compound & symmetry & system & functional & remark & result \\
\hline
Ti7C2N5 & C2/m & at 12 GPa & r²SCAN & - & density of states within about 0.4 eV of the Fermi level 0.349 states/eV per atom \\
MnSnGe & I4mm & spins up-up-down-down & rMS-RPBEl & - & density of states within about 0.4 eV of the Fermi level 0.610 states/eV per atom; largest spin moment on one atom 2.907 μB; energy relative to the parallel start 68.23 meV per Mn atom \\
Ge2Si5C5Sn2 & R3m & - & rMS-RPBEl & - & density of states within about 0.4 eV of the Fermi level 0.123 states/eV per atom \\
tin titanium selenide SnTiSe$_{4}$ & P$\bar{4}$2c & at 4.5 GPa & PBEsol & - & density of states within about 0.4 eV of the Fermi level 0.231 states/eV per atom \\
Sc3Co2Ga & P4/mmm & spins ferromagnetic & PBEsol & - & density of states within about 0.4 eV of the Fermi level 0.562 states/eV per atom; spin polarisation near the Fermi level 11.57 %; largest spin moment on one atom 0.499 μB \\
TiCoIrAl & P4222 & on the lattice of TiCoNiAl & PBEsol+SOC & - & density of states within about 0.4 eV of the Fermi level 0.606 states/eV per atom; largest spin moment on one atom 0.730 μB; largest orbital moment on one atom, in size 0.013 μB \\
silver indium selenide AgInSe$_{2}$ & R3m & - & HSE06 & - & density of states within about 0.4 eV of the Fermi level 0.081 states/eV per atom \\
gold indium fluoride AuInF$_{5}$ & P4/n & - & rVV10 & doubtful: differences from other cells or methods may come from unequal k-meshes, smearings or other settings & density of states within about 0.4 eV of the Fermi level 0.314 states/eV per atom \\
CuBaO$_{6}$I & P312 & - & r²SCAN & - & density of states within about 0.4 eV of the Fermi level 0.537 states/eV per atom \\
Cu2SnSiP4 & Aem2 & - & N12 & - & density of states within about 0.4 eV of the Fermi level 0.410 states/eV per atom \\
Sr2VNbO6 & C2/m & spins ferromagnetic & rev-vdW-DF2 & - & density of states within about 0.4 eV of the Fermi level 0.354 states/eV per atom \\
gamma-Ti$_{3}$O$_{5}$ & - & -1.2% uniaxial strain along [100] & r²SCAN & - & density of states within about 0.4 eV of the Fermi level 0.665 states/eV per atom; energy relative to the unstrained cell 0.834 meV/atom; uniaxial stress, positive in tension -1.995 GPa \\
V6CrOsRu4 & Immm & - & HSE06 & - & density of states within about 0.4 eV of the Fermi level 0.808 states/eV per atom \\
intermetallic Zr$_{4}$Ni$_{4}$LiAg & P4/m & - & r²SCAN & - & density of states within about 0.4 eV of the Fermi level 0.694 states/eV per atom \\
Ni3Se4 & Fd-3m & +1.5% biaxial strain in the (001) plane, other dimensions held & LDA & - & density of states within about 0.4 eV of the Fermi level 0.675 states/eV per atom \\
Pb$_{4}$Si$_{7}$C & P3m1 & - & PBEsol & - & density of states within about 0.4 eV of the Fermi level 0.231 states/eV per atom \\